DFT results

When F6HfPb [No. 67] is calculated with DFT (r2SCAN), the mean atomic volume is 14.0 Å^3/atom.
When Li3Si [R-3m] is calculated with DFT (PBE), the mean atomic volume is 14.5 Å^3/atom.
When Zr2PtAs2 [P63/mmc] is calculated with DFT (r2SCAN), the formation enthalpy is -1.09 eV per atom.
When S6ScTm3 [No. 146] is calculated with DFT (r2SCAN), the E_compound − E_competing phases is 19 meV per atom.
When C2Os2Y [No. 164] is calculated with DFT (r2SCAN), the formation enthalpy is 0.05 eV per atom.
When VMoO5 [Cc] is calculated with DFT (r2SCAN), the net magnetization is 0.00 μ_B/atom.
We ran DFT (r2SCAN) on F3O3PSr2 [No. 9] and found that its net magnetization is 0.00 μ_B/atom.
When Al2CdS3Se [No. 166] is calculated with DFT (r2SCAN), the calculated bandgap energy is 2.41 eV.